formula & space group & system & theory & calculated energy band gap [eV] \\
\hline
MgCd2O3 & P3m1 & (11-20) surface, 5.1 Å film & PBEsol & 1.19 \\